Computed values

Compound  System  Method  Remark  Adsorption energy of the intact molecule, negative when bound [eV]
TiN (100), bare  MoCl5 adsorbed on a full inhibitor layer of thiophene (bound by thiophene → C4H3S* + ½ H2; 3.9 per nm²), less one molecule per cell,, 1.78 nm² surface unit cell  r2SCAN+rVV10  not checked against measurements; its electronic state is in doubt  -3.98
clean tungsten (110) surface  (diisopropylamino)silane adsorbed, 1.13 nm² surface unit cell  r2SCAN+rVV10  -  -3.71